1. BaMg6Ag2Au2 (space group Amm2): LDA (remark: doubtful: it includes the strain energy of another functional's geometry) ΔHf -0.4 eV per atom